Calculated properties

## Ba3SrO3 (R3m)
r2SCAN results
bulk modulus: 37 GPa